Y<sub>4</sub>RuPt [C2/c] was studied in r2SCAN, where its theoretical energy band gap equals 0.00 eV.
Within HSE06, RbCeMnO4 [Imma] is found to have a theoretical energy band gap of 2.27 eV.
Within HSE06, Ba₄AuTe₃ [Pmmm] is found to have a theoretical energy band gap of 0.00 eV.
Within r2SCAN, K2W2O7 [P21/c] is found to have a theoretical energy band gap of 2.87 eV.